Computed values

formula & space group & case & functional & remark & result \\
\hline
La2AsBi & R-3m, rhombohedral & - & DFT-HSE06 & doubtful: the average over energy may be far from the value at the Fermi level itself, and can even change the other way & mean density of states in a window of roughly ±0.4 eV centred on E_F 0.110 states/eV per atom \\
SnMoSe3Te & P3m1, trigonal & Te-site I, sublattice concentration 1/4 & r2SCAN+rVV10 & - & mean density of states in a window of roughly ±0.4 eV centred on E_F 0.334 states/eV per atom \\
Y4CN(110) slab & Imma, orthorhombic & 10.0 Å thin film & r2SCAN+rVV10+SOC & - & vacuum work function 2.72 eV \\
TiTaSb(001) slab & I4/mmm, tetragonal & 14.3 Å thin film & DFT-r2SCAN & - & vacuum work function 3.53 eV \\
tavorite-type VPO4F & - & neutral vacant P site, 28 atoms per supercell & DFT-r2SCAN & - & total spin moment per cell 1 μ_B; maximum atom-resolved spin moment 0.164 μ_B \\
Pt2Al3 & P-3m1, trigonal & Pt-site Si, sublattice concentration 1/18 & optB88-vdW & - & mean density of states in a window of roughly ±0.4 eV centred on E_F 0.176 states/eV per atom \\
Fe2Pd6Au & Fmmm, orthorhombic & - & MS1 & - & mean density of states in a window of roughly ±0.4 eV centred on E_F 0.666 states/eV per atom; spin polarisation near the Fermi level -44.97 %; maximum atom-resolved spin moment 3.397 μ_B \\
MnFe2PtNi2(110) slab & P4mm, tetragonal & 5.6 Å thin film & HISS & not the ground state & vacuum work function 4.46 eV \\